Calculated properties

Formula  Symmetry  Case  Method  Remark  Result
A-type lanthanum sesquioxide  -  C_O center, overall spin moment 0 μB when the defect charge is +6, 1 μB when it is +5, metastable arrangement when it is +5  DFT-HSE06  it has rearranged away from the named sites; one charge is never the lowest (negative U); an unsure charge correction; such values missed their lab check  reorganisation energy λ for q = +6, starting at the q = +5 equilibrium geometry 1.14 eV; reorganisation energy λ for q = +5, starting at the q = +6 equilibrium geometry 1.16 eV
β-trisilicon tetranitride  P6_3/m  B_Si-Si_N associate, at the N site with 3 Si neighbors (average distance 1.73 Å), spin moment 1 μB in the -1 charge state and 0 μB in the -2 charge state, with the -2 charge state in a metastable structure  HISS  one charge is never the lowest (negative U); the same atoms are lower as another defect; such values missed their lab check  reorganisation energy λ for q = -1, starting at the q = -2 equilibrium geometry 0.74 eV; S (q = -1, from the q = -2 geometry) 9.3; ħΩ (charge -1, -1/-2 configuration coordinate) 70 meV; reorganisation energy λ for q = -2, starting at the q = -1 equilibrium geometry 0.74 eV; S (q = -2, from the q = -1 geometry) 9.3; ħΩ (charge -2, -1/-2 configuration coordinate) 70 meV
α-aluminum(III) oxide  -  Al_i center, overall spin moment 1 μB when the defect charge is 0, 0 μB when it is -1, metastable arrangement when it is 0  DFT-HSE06  such values missed their lab check  reorganisation energy λ for q = 0, starting at the q = -1 equilibrium geometry 1.31 eV; S (q = 0, from the q = -1 geometry) 21; ħΩ (charge 0, 0/-1 configuration coordinate) 52 meV; reorganisation energy λ for q = -1, starting at the q = 0 equilibrium geometry 1.51 eV; S (q = -1, from the q = 0 geometry) 23; ħΩ (charge -1, 0/-1 configuration coordinate) 57 meV
baddeleyite (zirconium(IV) oxide)  -  Y_Zr center, overall spin moment 2 μB when the defect charge is +1, 1 μB when it is 0, metastable arrangement when it is 0  DFT-HSE06  the same atoms are lower as another defect; from an extrapolated curve; such values missed their lab check  reorganisation energy λ for q = +1, starting at the q = 0 equilibrium geometry 1.09 eV; S (q = +1, from the q = 0 geometry) 30
cubic BAs  F-43m  interstitial Pt  DD-RSH-CAM  a lower state may be missing; unreliable, as a larger cell changes the relaxation energy greatly; this method missed its lab check on levels  Franck–Condon shift for electron capture at charge +1 0.33 eV; mean phonon energy ħω for electron capture at q = +1 35 meV
c-elemental silicon  -  Al_Si-O_i associate, N↑ − N↓ equivalent to 1 μB at q = 0 and 0 μB at q = -1  HISS  one charge is never the lowest (negative U); from an extrapolated curve; such values missed their lab check  reorganisation energy λ for q = 0, starting at the q = -1 equilibrium geometry 0.25 eV; S (q = 0, from the q = -1 geometry) 10
alpha-quartz SiO2  P3221  vacancy of Si next to interstitial H, net spin 1 μB at charge 0 and 0 μB at charge -1, in a metastable form at charge -1  HISS  such values missed their lab check  reorganisation energy λ for q = 0, starting at the q = -1 equilibrium geometry 2.32 eV; reorganisation energy λ for q = -1, starting at the q = 0 equilibrium geometry 2.36 eV
4H-carborundum  -  Sc_Si-C_i associate, quasi-cubic (k) Si site, total magnetic moment 1 μB for q = 0 and 0 μB for q = -1, metastable configuration for q = -1  DFT-r2SCAN  such values missed their lab check  reorganisation energy λ for q = 0, starting at the q = -1 equilibrium geometry 0.53 eV; S (q = 0, from the q = -1 geometry) 9.0; ħΩ (charge 0, 0/-1 configuration coordinate) 54 meV; reorganisation energy λ for q = -1, starting at the q = 0 equilibrium geometry 0.53 eV; S (q = -1, from the q = 0 geometry) 8.3; ħΩ (charge -1, 0/-1 configuration coordinate) 58 meV
m-hafnium(IV) oxide  -  Ti_Hf-N_i associate, overall spin moment 0 μB when the defect charge is -1, 1 μB when it is -2, metastable arrangement when it is -2  DFT-HSE06  one charge is never the lowest (negative U); such values missed their lab check  reorganisation energy λ for q = -1, starting at the q = -2 equilibrium geometry 1.10 eV; reorganisation energy λ for q = -2, starting at the q = -1 equilibrium geometry 1.02 eV
antiferrodistortive strontium titanium trioxide  -  Os_Ti center, N↑ − N↓ equivalent to 2 μB at q = +2 and 3 μB at q = +1  DFT-r2SCAN  depends on the cell's size; may include a distortion of the host itself; such values missed their lab check  reorganisation energy λ for q = +2, starting at the q = +1 equilibrium geometry 0.73 eV; S (q = +2, from the q = +1 geometry) 13; ħΩ (charge +2, +2/+1 configuration coordinate) 43 meV; reorganisation energy λ for q = +1, starting at the q = +2 equilibrium geometry 0.77 eV; S (q = +1, from the q = +2 geometry) 14; ħΩ (charge +1, +2/+1 configuration coordinate) 44 meV
ordered Hf0.5Zr0.5O2  Pc  W_Hf-H_i associate, N↑ − N↓ equivalent to 0 μB at q = +3 and 1 μB at q = +2  HISS  the pair isn't bound at some charges; such values missed their lab check  reorganisation energy λ for q = +3, starting at the q = +2 equilibrium geometry 1.08 eV; S (q = +3, from the q = +2 geometry) 23; ħΩ (charge +3, +3/+2 configuration coordinate) 41 meV; reorganisation energy λ for q = +2, starting at the q = +3 equilibrium geometry 1.09 eV; S (q = +2, from the q = +3 geometry) 24; ħΩ (charge +2, +3/+2 configuration coordinate) 40 meV
zinc blende indium monophosphide  -  W_In center, N↑ − N↓ equivalent to 2 μB at q = +1 and 1 μB at q = 0  DFT-r2SCAN  such values missed their lab check  reorganisation energy λ for q = +1, starting at the q = 0 equilibrium geometry 0.08 eV; S (q = +1, from the q = 0 geometry) 4.1; ħΩ (charge +1, +1/0 configuration coordinate) 17 meV; reorganisation energy λ for q = 0, starting at the q = +1 equilibrium geometry 0.09 eV; S (q = 0, from the q = +1 geometry) 4.1; ħΩ (charge 0, +1/0 configuration coordinate) 17 meV